Computed values

We ran DFT (r2SCAN) on a V(Mo) center in Mo₅Si₃ (I4/mcm) (remark: not checked against measurements) and found that its migration volume along c is -0.4 Å3, its Vineyard prefactor of the jump rate, c-axis hop is 220 THz and its absolute value of the imaginary vibrational frequency at the transition state for the jump along the c axis is 3.8 THz.
We ran DFT (r2SCAN) on complex of one Al atom on an Pd site and one Pd vacancy in Pd₂Al₃ (P3̄m1) (remark: not checked against measurements; a lower path may exist) and found that its pressure derivative of the migration enthalpy, ∂H_m/∂p, for jumps within the basal plane is 2.4 Å3, its Vineyard attempt frequency in the basal plane is 33 THz and its magnitude of the imaginary frequency at the saddle point for basal-plane migration is 1.9 THz.
When a V(Pd) center in PdSi (Pnma) is calculated with DFT (r2SCAN) (remark: not checked against measurements), the migration volume along b is 1.4 Å3, the ν_0 (Vineyard), b-axis hop is 36 THz and the magnitude of the imaginary frequency at the saddle point along b is 2.4 THz.
We ran DFT (r2SCAN) on a Siᵢ center in HfSi₂ (Cmcm) (remark: not checked against measurements) and found that its migration volume along c is 4.5 Å3, its Vineyard prefactor of the jump rate, c-axis hop is 2.9 THz and its absolute value of the imaginary vibrational frequency at the transition state for the jump along the c axis is 3.9 THz.
When a V(Al) center in Al₃Sc (Pm3̄m) is calculated with DFT (r2SCAN) (remark: not checked against measurements), the migration activation volume is 3.5 Å3, the ν_0 (Vineyard) is 6.3 THz and the modulus of the transition state's imaginary vibrational frequency is 4.2 THz.
When an Auᵢ center in AuAl (P2₁/m) (lattice parameter β = 92 deg) is calculated with DFT (r2SCAN) (remark: not checked against measurements), the activation volume of migration across (001) is 3.3 Å3, the Vineyard prefactor ν₀ for jumps across (001) is 4.2 THz and the ν_imag at the saddle point, in magnitude, across (001) is 1.1 THz.
When complex of one Al atom on an Zr site and one Zr vacancy in Al₃Zr (Pm3̄m) is calculated with DFT (r2SCAN) (remark: not checked against measurements), the migration activation volume is 5.4 Å3, the ν_0 (Vineyard) is 200 THz and the modulus of the transition state's imaginary vibrational frequency is 2.6 THz.
We ran DFT (r2SCAN) on Si vacancy in Zr2Si (I4/mcm) (remark: not checked against measurements) and found that its migration volume along c is 3.3 Å3, its Vineyard prefactor of the jump rate, c-axis hop is 22 THz and its absolute value of the imaginary vibrational frequency at the transition state for the jump along the c axis is 5.4 THz.
We ran DFT (r2SCAN) on complex of one Ni atom on an Si site and one Si vacancy in Ni₃Si (Pm3̄m) (remark: not checked against measurements; uses lower magnetic states in which it wasn't relaxed) and found that its migration activation volume is 2.6 Å3, its ν_0 (Vineyard) is 76 THz and its modulus of the transition state's imaginary vibrational frequency is 3.8 THz.
We ran DFT (r2SCAN) on complex of one Mo atom on an Al site and one Al vacancy in Mo₃Al (Pm3̄n) (remark: not checked against measurements) and found that its migration activation volume is 5.0 Å3, its ν_0 (Vineyard) is 900 THz and its modulus of the transition state's imaginary vibrational frequency is 3.3 THz.
We ran DFT (r2SCAN) on complex of one Al atom on an V site and one V vacancy in Al₃V (I4/mmm) (Al3Ti-type structure) (remark: not checked against measurements; uses lower magnetic states in which it wasn't relaxed) and found that its pressure derivative of the migration enthalpy, ∂H_m/∂p, for jumps within the basal plane is 9.0 Å3, its Vineyard attempt frequency in the basal plane is 450 THz and its magnitude of the imaginary frequency at the saddle point for basal-plane migration is 3.0 THz.
We ran DFT (r2SCAN) on complex of one Si atom on an Ta site and one Ta vacancy in Ta₂Si (I4/mcm) (remark: not checked against measurements; a lower path may exist) and found that its migration volume along c is 0.7 Å3, its Vineyard prefactor of the jump rate, c-axis hop is 26 THz and its absolute value of the imaginary vibrational frequency at the transition state for the jump along the c axis is 2.2 THz.
When an Alᵢ center in Al₂Lu (Fd3̄m) is calculated with DFT (r2SCAN) (remark: not checked against measurements), the migration activation volume is 1.4 Å3, the ν_0 (Vineyard) is 1.5 THz and the modulus of the transition state's imaginary vibrational frequency is 1.2 THz.
When Mo divacancy in Mo (Im3̄m) is calculated with DFT (r2SCAN) (remark: not checked against measurements), the migration activation volume is 0.3 Å3, the ν_0 (Vineyard) is 21 THz and the modulus of the transition state's imaginary vibrational frequency is 2.5 THz.
We ran DFT (r2SCAN) on an Alᵢ center in Cu₂Al₃ (P3̄m1) (remark: not checked against measurements) and found that its pressure derivative of the migration enthalpy, ∂H_m/∂p, for jumps within the basal plane is 2.0 Å3, its Vineyard attempt frequency in the basal plane is 2.9 THz and its magnitude of the imaginary frequency at the saddle point for basal-plane migration is 1.7 THz.
When a V(Ni) center in NiSi (Pnma) is calculated with DFT (r2SCAN) (remark: not checked against measurements; a lower path may exist), the migration volume for diffusion along [100] is 3.4 Å3, the effective attempt frequency ν* from the Vineyard formula, a direction is 230 THz and the absolute value of the saddle-point imaginary phonon frequency for diffusion along a is 4.7 THz.
We ran DFT (r2SCAN) on complex of one Si atom on an Ti site and one Ti vacancy in Ti₅Si₃ (P6₃/mcm) (remark: not checked against measurements; a lower path may exist; uses lower magnetic states in which it wasn't relaxed) and found that its pressure derivative of the migration enthalpy, ∂H_m/∂p, for jumps within the basal plane is 10.7 Å3, its Vineyard attempt frequency in the basal plane is 5.0 THz and its magnitude of the imaginary frequency at the saddle point for basal-plane migration is 3.1 THz.
We ran DFT (r2SCAN) on V_Ni–V_Al complex in Ni₅Al₃ (Cmmm) (in the setting with a < b) (remark: not checked against measurements; a lower path may exist) and found that its migration volume along c is 1.8 Å3, its Vineyard prefactor of the jump rate, c-axis hop is 9.6 THz and its absolute value of the imaginary vibrational frequency at the transition state for the jump along the c axis is 4.8 THz.
We ran DFT (r2SCAN) on a Liᵢ center in LiAl (Fd3̄m) (remark: not checked against measurements) and found that its migration activation volume is 1.8 Å3, its ν_0 (Vineyard) is 2.8 THz and its modulus of the transition state's imaginary vibrational frequency is 1.9 THz.
When a Siᵢ center in Mo₃Si (Pm3̄n) is calculated with DFT (r2SCAN) (remark: not checked against measurements; its lowest form is Si on Mo's site plus Mo interstitial; a lower path may exist; the path's top is no true saddle, so the barrier is a little low), the migration activation volume is -0.7 Å3.
We ran DFT (r2SCAN) on an Irᵢ center in IrSi (Pnma) (remark: not checked against measurements; the perfect crystal would probably distort at 0 K; the crystal distorts easily, so it may depend on the cell) and found that its migration volume along b is -1.6 Å3, its ν_0 (Vineyard), b-axis hop is 5.3 THz and its magnitude of the imaginary frequency at the saddle point along b is 1.4 THz.
When complex of one Au atom on an Al site and one Al vacancy in AuAl₂ (Fm3̄m) is calculated with DFT (r2SCAN) (remark: not checked against measurements), the migration activation volume is 4.6 Å3, the ν_0 (Vineyard) is 3.6 THz and the modulus of the transition state's imaginary vibrational frequency is 1.7 THz.
We ran DFT (r2SCAN) on interstitial Nb in NbSi2 (P6222) (remark: not checked against measurements) and found that its migration volume along c is 1.3 Å3, its Vineyard prefactor of the jump rate, c-axis hop is 100 THz and its absolute value of the imaginary vibrational frequency at the transition state for the jump along the c axis is 1.9 THz.
We ran DFT (r2SCAN) on an Alᵢ center in Al₃Nb (I4/mmm) (Al3Ti-type structure) (remark: not checked against measurements) and found that its pressure derivative of the migration enthalpy, ∂H_m/∂p, for jumps within the basal plane is 3.2 Å3, its Vineyard attempt frequency in the basal plane is 3.4 THz and its magnitude of the imaginary frequency at the saddle point for basal-plane migration is 3.8 THz.
When a V(Al) center in CuAl₂ (I4/mcm) is calculated with DFT (r2SCAN) (remark: not checked against measurements), the pressure derivative of the migration enthalpy, ∂H_m/∂p, for jumps within the basal plane is 3.0 Å3, the Vineyard attempt frequency in the basal plane is 2.5 THz and the magnitude of the imaginary frequency at the saddle point for basal-plane migration is 3.7 THz.
When complex of one Rh atom on an Si site and one Si vacancy in RhSi (P2₁3) is calculated with DFT (r2SCAN) (remark: not checked against measurements), the migration activation volume is 0.4 Å3, the ν_0 (Vineyard) is 13 THz and the modulus of the transition state's imaginary vibrational frequency is 2.7 THz.
We ran DFT (r2SCAN) on complex of one Al atom on an Sc site and one Sc vacancy in ScAl (Pm3̄m) (remark: not checked against measurements) and found that its migration activation volume is 11.0 Å3, its ν_0 (Vineyard) is 5.6 THz and its modulus of the transition state's imaginary vibrational frequency is 2.5 THz.
When a Ptᵢ center in PtAl₂ (Fm3̄m) is calculated with DFT (r2SCAN) (remark: not checked against measurements), the migration activation volume is 7.2 Å3, the ν_0 (Vineyard) is 4.5 THz and the modulus of the transition state's imaginary vibrational frequency is 2.4 THz.
When an Alᵢ center in HfAl (Cmcm) is calculated with DFT (r2SCAN) (remark: not checked against measurements), the migration volume along b is 3.2 Å3, the ν_0 (Vineyard), b-axis hop is 18 THz and the magnitude of the imaginary frequency at the saddle point along b is 3.7 THz.
When Si vacancy in ZrSi (Cmcm) is calculated with DFT (r2SCAN) (remark: not checked against measurements), the migration volume for diffusion along [100] is 12.1 Å3, the effective attempt frequency ν* from the Vineyard formula, a direction is 11 THz and the absolute value of the saddle-point imaginary phonon frequency for diffusion along a is 4.5 THz.
When a Siᵢ center in ScSi (Cmcm) is calculated with DFT (r2SCAN) (remark: not checked against measurements), the migration volume along c is 10.1 Å3, the Vineyard prefactor of the jump rate, c-axis hop is 2.4 THz and the absolute value of the imaginary vibrational frequency at the transition state for the jump along the c axis is 1.4 THz.